First-principles data

crystal	space group	method	net moment [μB per atom]
InAsSe	Pnma, No. 62	r2SCANh	0.00
Ti6C5H	C2/m, No. 12	r2SCAN meta-GGA	0.00
ilmenite-type manganese metagermanate	R-3, No. 148	r2SCAN+rVV10	0.00
Sc2TeS	R3m, No. 160	r2SCAN meta-GGA	0.00